Q: What does r2SCAN give for Nd3SrN (Pm-3m) (remark: doubtful: the run may have ended in a false, metastable or unconverged electronic or spin state)?
A: The volume is 29.1 Å³ per atom.

Q: What does HSE06 give for Sr2FeO2F2 (I4/mmm, #139)?
A: The volume is 14.9 Å³ per atom.

Task: estimate the PET-OMat-S (machine-learned potential) result for V2Co3 (I4/mmm).
Answer: volume 11.5 Å³ per atom

Task: estimate the PBEsol result for Sc5AlN6 (scandium aluminum nitride) (Cmmm, #65).
Answer: volume 10.8 Å³ per atom

Task: estimate the r2SCAN result for stannite copper cadmium tin sulphide (I-42m, #121) (ε_[001] = -1.2%, uniaxial).
Answer: volume 21.1 Å³ per atom

Task: estimate the HISS+SOC result for intermetallic YRuIn5 (P4/mmm, #123).
Answer: volume 22.5 Å³ per atom

Task: estimate the mBEEF result for A15 Mo3Ir (ε_[111] = +1%, uniaxial).
Answer: volume 15.0 Å³ per atom

Task: estimate the PET-OMAD-S (machine-learned potential) result for MgHfZrIn (P2/m).
Answer: volume 20.9 Å³ per atom

Task: estimate the HSE06 result for Hf2C (P-31m).
Answer: volume 16.2 Å³ per atom

Q: What does LDA give for aluminum orthoniobate (P2/c, #13) ((100) in-plane biaxial strain of +2%)?
A: The volume is 10.1 Å³ per atom.

Q: What does rVV10 give for ZnGa2SnO6 (zinc gallium tin oxide) (P-3m1, #164)?
A: The volume is 12.2 Å³ per atom.

Q: What does OFR2 give for NiCuAl2 (P3m1)?
A: The volume is 13.0 Å³ per atom.

Q: What does HSE06+D3(BJ) give for PtSSe (P3m1, #156) (pressurized to 6 GPa)?
A: The volume is 16.6 Å³ per atom.

Q: What does PBEsol give for Rb2YScSeS3 (Pm, #6)?
A: The volume is 25.7 Å³ per atom.

Task: estimate the r2SCAN+D3(BJ)-ATM result for ordered ScRhTe0.5S0.5 (P-4m2, #115).
Answer: volume 18.8 Å³ per atom

Task: estimate the mBEEF result for FeCo2Pt (P4/mmm).
Answer: volume 12.3 Å³ per atom